{"compound": "Ti3AlC2", "space_group": "P63/mmc", "method": "RPBE", "lattice constant a [angstrom]": 3.098, "lattice parameter c [angstrom]": 18.798, "measured": "a = 3.07, c = 18.58 Å (polycrystal)"}